First-principles data

We ran PBEsol on tetragonal BeZnGe2As4 (#82) (+0.5% uniaxial strain along [110]) and found that its lowest zone-center optical phonon frequency (negative if imaginary) is 81.03 cm-1.

We ran r2SCAN on tetragonal Li2BeSnS4 (#82) and found that its mean atomic volume is 19.7 A^3/atom.